According to DFT (r2SCAN), rhodium dissolved at low concentration in B2 CoFe (remark: it replaces Co; with a chemical potential of -0.33 eV for the replaced atom) has a solution energy relative to the elemental solute of -0.14 eV. At the DFT (r2SCAN) level, tellurium dissolved at low concentration in hexagonal Ni₄LuB (P6/mmm) (remark: it replaces Ni; with a chemical potential of -0.3 eV for the replaced atom) shows a solution energy relative to the elemental solute of -0.09 eV. According to DFT (r2SCAN), lanthanum dissolved at low concentration in tetragonal Al₃Ti (I4/mmm) (remark: it replaces Ti; with a chemical potential of -1.75 eV for the replaced atom) has a solution energy relative to the elemental solute of 0.64 eV. According to DFT (r2SCAN), a dilute P solute in C54 TiSi2 (Fddd) (remark: it replaces Si; with a chemical potential of 0.0 eV for the replaced atom) has a solution energy relative to the elemental solute of -0.51 eV. At the DFT (r2SCAN) level, manganese dissolved at low concentration in tetragonal In (I4/mmm) (remark: it replaces In) shows a solution energy relative to the elemental solute of 0.42 eV, a ΔH_soln (at solute saturation) of 0.62 eV, a volume difference relative to the pure host of -14.0 Å³ per solute atom and an impurity moment μ_imp of 4.4 Bohr magnetons. At the r2SCAN+rVV10 level, a dilute Cu solute in rhombohedral Sb (R-3m) (remark: it replaces Sb) shows a solution energy relative to the elemental solute of 1.14 eV, a ΔH_soln (at solute saturation) of 1.14 eV and a volume difference relative to the pure host of -17.4 Å³ per solute atom. At the DFT (r2SCAN) level, rhodium dissolved at low concentration in orthorhombic Pd₃Te₂ (Cmcm) (remark: it replaces Pd; with a chemical potential of -0.27 eV for the replaced atom) shows a solution energy relative to the elemental solute of -0.11 eV. At the DFT (r2SCAN) level, magnesium dissolved at low concentration in hexagonal Ti₃SiN₂ (P6₃/mmc) (remark: it replaces Ti; with a chemical potential of -1.54 eV for the replaced atom) shows a solution energy relative to the elemental solute of -0.07 eV. According to DFT (r2SCAN), dilute substitutional vanadium on the Ta site in rock-salt TaN (remark: with a chemical potential of -0.6 eV for the replaced atom) has a solution energy relative to the elemental solute of -1.66 eV. At the DFT (r2SCAN) level, dilute substitutional Sc on the Y site in cubic YB₁₂ (Fm3̄m) (remark: with a chemical potential of -3.45 eV for the replaced atom) shows a solution energy relative to the elemental solute of -2.91 eV. At the DFT (r2SCAN) level, tantalum dissolved at low concentration in monoclinic Ti₄GeSi₃ (P2₁/m) (remark: it replaces Ti; with a chemical potential of -1.33 eV for the replaced atom) shows a solution energy relative to the elemental solute of -0.82 eV. According to DFT (r2SCAN), zirconium dissolved at low concentration in orthorhombic Cu₄Y₃Ge₄ (Immm) (remark: it replaces Y; with a chemical potential of -2.07 eV for the replaced atom) has a solution energy relative to the elemental solute of -1.48 eV. At the DFT (r2SCAN) level, iron dissolved at low concentration in cubic MoW (Fd3̄m) (remark: it replaces Mo; with a chemical potential of 0.0 eV for the replaced atom) shows a solution energy relative to the elemental solute of 0.67 eV. At the DFT (r2SCAN) level, arsenic dissolved at low concentration in tetragonal Sn₃Ge (P4̄m2) (remark: it replaces Sn; with a chemical potential of 0.0 eV for the replaced atom) shows a solution energy relative to the elemental solute of 0.15 eV. At the DFT (r2SCAN) level, rhodium dissolved at low concentration in cubic InCe₃ (Pm3̄m) (remark: it replaces Ce; with a chemical potential of -0.15 eV for the replaced atom) shows a solution energy relative to the elemental solute of -0.28 eV. At the DFT (r2SCAN) level, a dilute Mo solute in hexagonal Mn3Ge (P63/mmc) (remark: it replaces Mn; with a chemical potential of -0.05 eV for the replaced atom) shows a solution energy relative to the elemental solute of 0.11 eV. At the DFT (r2SCAN) level, selenium dissolved at low concentration in D03 WTa₃ (Fm3̄m) (remark: it replaces Ta; with a chemical potential of -0.01 eV for the replaced atom) shows a solution energy relative to the elemental solute of 0.22 eV. At the DFT (r2SCAN) level, indium dissolved at low concentration in cubic AlMnCo₂ (Fm3̄m) (remark: it replaces Al; with a chemical potential of -1.0 eV for the replaced atom) shows a solution energy relative to the elemental solute of 0.94 eV. At the DFT (r2SCAN) level, phosphorus dissolved at low concentration in monoclinic Ni₄B₃ (remark: it replaces B; with a chemical potential of -0.23 eV for the replaced atom) shows a solution energy relative to the elemental solute of 0.22 eV. According to DFT (r2SCAN), a dilute Te solute in W2C (P-31m) (remark: it replaces W; with a chemical potential of 0.0 eV for the replaced atom) has a solution energy relative to the elemental solute of 5.23 eV. At the DFT (r2SCAN) level, dilute substitutional Ti on the Y site in cubic YB₆ (Pm3̄m) (remark: with a chemical potential of -3.23 eV for the replaced atom) shows a solution energy relative to the elemental solute of -0.33 eV. According to DFT (r2SCAN), ruthenium dissolved at low concentration in hexagonal Cu₃Mg₂Si (P6₃/mmc) (remark: it replaces Cu; with a chemical potential of -0.28 eV for the replaced atom) has a solution energy relative to the elemental solute of -0.23 eV. At the DFT (r2SCAN) level, a dilute Ta solute in eta-AuSn4 (Ccce) (remark: it replaces Au; with a chemical potential of -0.29 eV for the replaced atom) shows a solution energy relative to the elemental solute of 0.96 eV. At the DFT (r2SCAN) level, a dilute Mo solute in LaIrSi (P213) (remark: it replaces Si; with a chemical potential of -1.7 eV for the replaced atom) shows a solution energy relative to the elemental solute of 1.77 eV. According to DFT (r2SCAN), silicon dissolved at low concentration in L12 Pt₃Cr (Pm3̄m) (remark: it replaces Pt; with a chemical potential of -0.1 eV for the replaced atom) has a solution energy relative to the elemental solute of -1.12 eV. According to DFT (r2SCAN), iridium dissolved at low concentration in cubic Al₁₂Mn (Im3̄) (remark: it replaces Mn; with a chemical potential of -0.93 eV for the replaced atom) has a solution energy relative to the elemental solute of -2.46 eV. According to DFT (r2SCAN), dilute substitutional B on the Si site in monoclinic Ni₄GeSi₃ (P2₁/m) (remark: with a chemical potential of -0.31 eV for the replaced atom) has a solution energy relative to the elemental solute of 1.10 eV. At the DFT (r2SCAN) level, tellurium dissolved at low concentration in orthorhombic AlNi₂Er₂ (Immm) (remark: it replaces Al; with a chemical potential of -1.07 eV for the replaced atom) shows a solution energy relative to the elemental solute of -1.63 eV. According to DFT (r2SCAN), ruthenium dissolved at low concentration in face-centered cubic Rh (remark: it replaces Rh) has a solution energy relative to the elemental solute of 0.05 eV, a ΔH_soln (at solute saturation) of 0.07 eV, a volume difference relative to the pure host of -0.2 Å³ per solute atom and a maximum binding energy between the solute and a neighbouring vacancy of -0.06 eV. At the DFT (r2SCAN) level, a dilute Ga solute in Nb3Si (I-4) (remark: it replaces Si; with a chemical potential of -1.97 eV for the replaced atom) shows a solution energy relative to the elemental solute of -0.92 eV. At the DFT (r2SCAN) level, palladium dissolved at low concentration in cubic W (Im3̄m) (remark: it replaces W) shows a solution energy relative to the elemental solute of 1.49 eV, a ΔH_soln (at solute saturation) of 1.61 eV, a volume difference relative to the pure host of -0.6 Å³ per solute atom and a maximum binding energy between the solute and a neighbouring vacancy of 0.63 eV. At the DFT (r2SCAN) level, a dilute Ge solute in fluorite-type CoSi2 (Fm-3m) (remark: it replaces Si; with a chemical potential of -0.25 eV for the replaced atom) shows a solution energy relative to the elemental solute of 0.53 eV.